Er1 Ir2 Si2 in I4/mmm, neutral erbium vacancy (VEr), 25 atoms per supercell by r2SCAN+SOC -> net spin moment of the cell 11.1 μB, largest spin moment on one atom 2.667 μB, largest orbital moment on one atom, in size 0.893 μB
Br4 Mo1 in C2/m, chlorine substituting for bromine (ClBr) (site 1 of 3), substitution level 1/24 by rVV10 -> net spin moment of the cell 6 μB, largest spin moment on one atom 0.766 μB
Ba2 O6 Sb1 Sc1 in Fm-3m, tin substituting for antimony (SnSb), substitution level 1/4 by optB86b-vdW (remark: doubtful) -> net spin moment of the cell 0.001 μB, largest spin moment on one atom 0.000 μB
Ba1 O4 W1 in C2/c, silicon substituting for oxygen (SiO), substitution level 1/16 by r2SCAN (remark: doubtful: the cells may differ in a second way, such as a distortion that only some of them made, so their differences needn't come from the stated change) -> net spin moment of the cell 2 μB, largest spin moment on one atom 0.580 μB
Al6 In1 N8 Sc1 in P3m1, neutral nitrogen vacancy (VN) (site 1 of 8), 64 atoms per supercell by r2SCAN0 (remark: doubtful) -> net spin moment of the cell 1 μB
Cl1 H3 K4 in Cmmm, neutral potassium vacancy (VK) (next to 1 Cl and 5 H), 48 atoms per supercell by r2SCAN+rVV10 -> net spin moment of the cell 1 μB, largest spin moment on one atom 0.145 μB
As3 In5 S3 in Pm, neutral indium vacancy (VIn) (next to 3 As and 1 S), 33 atoms per supercell by PBEsol (remark: doubtful: the moment doesn't fit the electron count, so bands are partly filled on this k-mesh) -> net spin moment of the cell 0.527 μB, largest spin moment on one atom 0.080 μB
Nb1 Se8 Zn7 in Cm, dopants close together by PBEsol (remark: doubtful) -> net spin moment of the cell 5.926 μB, largest spin moment on one atom 1.680 μB
Lu2 Mg1 O6 Ti1 in P2_1/c, neutral titanium vacancy (VTi), 40 atoms per supercell by PBEsol -> net spin moment of the cell 4 μB, largest spin moment on one atom 0.458 μB
reidite (ZrSiO4), lithium substituting for silicon (LiSi), substitution level 1/4 by BLYP -> net spin moment of the cell 3 μB, largest spin moment on one atom 0.581 μB
Ba1 H1 Li1 O1 in P4/nmm, neutral oxygen vacancy (VO), 32 atoms per supercell by LDA (remark: doubtful) -> net spin moment of the cell 0.148 μB, largest spin moment on one atom 0.006 μB
alpha-Zn3V2O8, calcium substituting for vanadium (Ca(V)), substitution level 1/4 by PBEsol (remark: doubtful: the moment doesn't fit the electron count, so bands are partly filled on this k-mesh) -> net spin moment of the cell 2.5 μB, largest spin moment on one atom 0.661 μB
Ni2 O8 Sr1 V2 in R-3, sulfur substituting for oxygen (S(O)) (4-fold site), substitution level 1/32 by r2SCAN -> net spin moment of the cell 0.000 μB, largest spin moment on one atom 1.630 μB
Ag1 Br3 Rb2 in Pnma, neutral silver vacancy (VAg), 48 atoms per supercell by PBEsol (remark: doubtful: the moment doesn't fit the electron count, so bands are partly filled on this k-mesh) -> net spin moment of the cell 0.897 μB, largest spin moment on one atom 0.082 μB
Mn2 Sb2 Sr1 in P-3m1, tellurium substituting for antimony (TeSb), substitution level 1/12 by TM (remark: doubtful) -> net spin moment of the cell 0.191 μB, largest spin moment on one atom 4.083 μB
In6GaNAs6 in Cm, neutral In vacancy (site 5 of 6), 42-atom cell by LDA (remark: doubtful) -> net spin moment of the cell 0.492 μB, largest spin moment on one atom 0.053 μB
Li4 Mo1 O5 in P-1, phosphorus substituting for oxygen (PO) (site 2 of 5), substitution level 1/20 by BEEF-vdW -> net spin moment of the cell 1 μB
B1 Ca3 O3 Sb1 in P6_3/mmc, chlorine substituting for oxygen (ClO), substitution level 1/18 by DD-RSH-CAM (remark: doubtful) -> net spin moment of the cell 0.500 μB, largest spin moment on one atom 0.008 μB
Cs2AuH5 in I4mm, Ba substituting for Cs, 1 in 8 by LDA (remark: doubtful) -> net spin moment of the cell 0.392 μB, largest spin moment on one atom 0.025 μB
Ga1 Ge1 Na1 O4 in I-4, cadmium substituting for gallium (CdGa), substitution level 1/5 by PBEsol+D3(BJ) -> net spin moment of the cell 1 μB, largest spin moment on one atom 0.212 μB
Ge1 N8 Y6 Zn1 in P-42m, neutral nitrogen vacancy (VN) (next to 1 Ge), 32 atoms per supercell by r2SCAN -> net spin moment of the cell 1 μB, largest spin moment on one atom 0.071 μB
In1 Nb1 O4 in P2/c, silicon substituting for indium (SiIn), substitution level 1/4 by mTASK -> net spin moment of the cell 1 μB, largest spin moment on one atom 0.747 μB
chalcopyrite CuAlTe2, titanium substituting for aluminum (TiAl), substitution level 1/8 by r2SCAN -> net spin moment of the cell 1.002 μB, largest spin moment on one atom 0.939 μB
C6 Hf1 Si2 Ti3 in P3m1, neutral carbon vacancy (VC) (site 4 of 6), 48 atoms per supercell by PBEsol (remark: doubtful) -> net spin moment of the cell 0.396 μB, largest spin moment on one atom 0.090 μB
O6 Ra2 Te1 Zn1 in Fm-3m, gallium substituting for zinc (GaZn), substitution level 1/4 by PBEsol (remark: doubtful) -> net spin moment of the cell 0.013 μB, largest spin moment on one atom 0.001 μB
ordered In0.75Al0.25As in Cm, neutral antisite indium on the arsenic sublattice (InAs) (site 4 of 8), 48 atoms per supercell by r2SCAN (remark: doubtful: the moment doesn't fit the electron count, so bands are partly filled on this k-mesh) -> net spin moment of the cell 0.667 μB, largest spin moment on one atom 0.089 μB
Bi1 Li1 O6 Zr2 in R3, fluorine substituting for oxygen (FO) (site 2 of 2), F doping level: 8.33% by r2SCAN -> net spin moment of the cell 1 μB, largest spin moment on one atom 0.189 μB
Fe1 Pd9 Sn2 in P4/mmm, neutral palladium vacancy (VPd) (site 3 of 4), 24 atoms per supercell by HSE06 -> net spin moment of the cell 9.229 μB, largest spin moment on one atom 3.895 μB
ordered AgCl0.75Br0.25 in I-42m, tellurium substituting for chlorine (TeCl) (site 2 of 2), substitution level 1/12 by r2SCAN+D3(BJ)-ATM (remark: doubtful) -> net spin moment of the cell 0.333 μB, largest spin moment on one atom 0.096 μB
O7 Sr1 V3 in Pmmn, iron substituting for vanadium (Fe(V)) (10-fold site), substitution level 1/12 by r2SCAN+rVV10 -> net spin moment of the cell 15 μB, largest spin moment on one atom 3.573 μB
SnC2N2S2 in P-1, Cl substituting for S (site 1 of 2), 1 in 8 by rVV10 -> net spin moment of the cell 1 μB, largest spin moment on one atom 0.318 μB
wurtz-stannite MgCu2SiS4, antimony substituting for silicon (SbSi), substitution level 1/4 by r2SCAN+D3(BJ)-ATM -> net spin moment of the cell 1 μB, largest spin moment on one atom 0.177 μB